First-principles data

- BaNb<sub>2</sub>V<sub>2</sub>O<sub>11</sub> [R-3m]: r2SCAN average electron effective mass 1.20 m0
- RbSrUBr6 [P-31c]: r²SCAN+U average electron effective mass 18.00 m0
- C<sub>4</sub>H<sub>14</sub>F<sub>5</sub>N<sub>2</sub>Sc [Ibam]: r²SCAN+rVV10 average electron effective mass 4.70 m0
- CrSnTaO<sub>6</sub> [P-31c]: r²SCAN+U average electron effective mass 2.40 m0